Calculated properties

| Crystal | Case | Method | Result |
|---|---|---|---|
| gas-phase abstraction Cu(hfac)(cod) + OH → Cu(cyclo[CH2CH2CHCHCH2CHCHCH])(hfac) + H2O | cod: 1,5-cyclooctadiene, hfac: hexafluoroacetylacetonate | ωB97X-D3(BJ) | ΔS‡ (298 K, 1 bar, doublet path, vs. separated reactants) -158.3 J/(mol K); change in zero-point energy on going from the free reactants to the doublet transition state 0.2 kJ mol⁻¹ |
| gas-phase conversion of W(OH)Br₄ to W(OH)₂Br₃ via protonolysis by H₂O with release of HBr | - | ωB97X-D3(BJ) | ΔS‡ (298 K, 1 bar, doublet path, vs. separated reactants) -156.7 J/(mol K); change in zero-point energy on going from the free reactants to the doublet transition state -4.3 kJ mol⁻¹ |
| gas-phase conversion of Ti(CH₃)Cl₃ to TiCl₃I via protonolysis by HI with release of CH₄ | - | ωB97X-D3(BJ) | S(TS) − S(separated reactants) at 298 K and 1 bar on the singlet spin surface -150.9 J/(mol K); ZPE correction to the singlet barrier height measured from the isolated reactants 3.3 kJ mol⁻¹ |
| the gas-phase protolysis Ru(CH3)Cp(CO)2 + HCOOH → Ru(HCOO)(CH3)(CO)2 + CpH | - | ωB97X-D3(BJ) (ωB97X-V for some structures) | S(TS) − S(separated reactants) at 298 K and 1 bar on the singlet spin surface -177.2 J/(mol K); ZPE correction to the singlet barrier height measured from the isolated reactants -11.8 kJ mol⁻¹ |
| gas-phase conversion of Ta(OH)₃Cl₂ to Ta(OH)₄Cl via protonolysis by H₂O with release of HCl | - | ωB97X-D3(BJ) | S(TS) − S(separated reactants) at 298 K and 1 bar on the singlet spin surface -150.5 J/(mol K); ZPE correction to the singlet barrier height measured from the isolated reactants -2.7 kJ mol⁻¹ |
| exchange reaction WOF₄(g) + Ga(CH₃)₃(g) → WO(CH₃)F₃(g) + Ga(CH₃)₂F(g) | - | ωB97X-D3(BJ) | S(TS) − S(separated reactants) at 298 K and 1 bar on the singlet spin surface -171.7 J/(mol K); ZPE correction to the singlet barrier height measured from the isolated reactants 6.5 kJ mol⁻¹ |
| the gas-phase protolysis MoH(CH3O)Cp2 + CH3OH → Mo(CH3O)2Cp2 + H2 | - | ωB97X-D3(BJ) | S(TS) − S(separated reactants) at 298 K and 1 bar on the singlet spin surface -147.3 J/(mol K); ZPE correction to the singlet barrier height measured from the isolated reactants -12.9 kJ mol⁻¹ |
| exchange reaction PtF₆(g) + TiCl₄(g) → PtClF₅(g) + TiCl₃F(g) | - | ωB97X-D3(BJ) | S(TS) − S(separated reactants) at 298 K and 1 bar on the triplet path -143.3 J/(mol K); ΔZPVE from separated reactants to the transition state on the triplet PES -0.2 kJ mol⁻¹ |